Calculated properties

DFT (PBE) gives tetragonal SrAl₂HfO₆ in P4/mmm, tetragonal a volume per atom of 10.2 Å³ per atom. DFT (r2SCAN) gives trigonal NbMoN₂ in P-3m1, trigonal a calculated density of 8.659 g/cm³, an average distance from each atom to its closest neighbor of 2.194 angstrom, a cell length a of 2.888 angstrom, a cell parameter along the c axis of 5.757 angstrom and an avg. NN distance at the Nb site (6 neighbors) of 2.220 angstrom. DFT (r2SCAN) gives orthorhombic Sn₂PbSi₅ in Cmm2, orthorhombic (+2% biaxial strain in the (001) plane) a volume per atom of 26.2 Å³ per atom. SevenNet-l3i5 (machine-learned potential) gives NbSiC2 in P63mc an E_form of 0.05 eV/atom. DFT (PBEsol) predicts that low clinoenstatite MgSiO₃ (+3.6% uniaxial strain along [100]) has a strain energy of 7.689 meV/atom and an applied uniaxial stress (σ > 0 for tension) of 6.659 GPa. PET-MAD-S 1.6+D3(BJ) (machine-learned potential) predicts that trigonal Al₃AsSb₂ in P3m1, trigonal (+1.5% biaxial strain in the (11-20) plane) has a volume per atom of 27.4 Å³ per atom. optB88-vdW gives cubic CaTaO₃ in Pm-3m, cubic an electronic density of states near the Fermi level (within about 0.2 eV) of 0.235 states/eV per atom, a Hill-averaged shear modulus G_H of 68.70 GPa, a polycrystalline Young's modulus (Hill) of 184.5 GPa, a second-order elastic constant C11 of 411.6 GPa, a second-order elastic constant C12 of 87.46 GPa and a second-order elastic constant C44 of 35.32 GPa. DFT (LDA) gives trigonal Cd₂BiPTe₆ in P31m, trigonal an electronic density of states near the Fermi level (within about 0.2 eV) of 0.474 states/eV per atom. DFT (PBE) predicts that ZrGeSi4N8 in R3m has a volume per atom of 9.7 Å³ per atom. SevenNet-l3i5 (machine-learned potential) predicts that orthorhombic Ag₅CuSn₂ in Pmm2, orthorhombic has a volume per atom of 18.7 Å³ per atom. PET-OMAD-S (machine-learned potential) gives cubic Rb₂NbCl₆ in Fm-3m, cubic an E_form of -1.67 eV/atom. Experiment gives it a formation enthalpy of -1619 kJ/mol. MACE-MPA-0 (machine-learned potential) predicts that hexagonal TaMo₂B₆ in P6/mmm, hexagonal has a volume per atom of 9.0 Å³ per atom. PBE0@PBE gives tetragonal Au₂WS₄ in P-42m, tetragonal (+1.5% uniaxial strain along [110]) a calculated lowest direct bandgap of 2.380 eV. DFT (PBE) predicts that Ir3Pt in Cmmm (+2.4% uniaxial strain along [100], other dimensions held) has an electronic density of states near the Fermi level (within about 0.2 eV) of 1.355 states/eV per atom, a strain energy of 13.80 meV/atom and an applied uniaxial stress (σ > 0 for tension) of 11.79 GPa. DFT (PBEsol) predicts that cubic Mg₂CeLa in Fm-3m, cubic (-0.5% biaxial strain in the (001) plane) (remark: doubtful) has an electronic density of states near the Fermi level (within about 0.2 eV) of 2.595 states/eV per atom and a degree of spin polarisation around E_F of 58.31 %. Stillinger-Weber (force field) predicts that trigonal CdHgSTe in P3m1, trigonal has a frequency of the lowest Γ-point optical mode (negative values denote imaginary frequencies) of 55.77 cm^-1.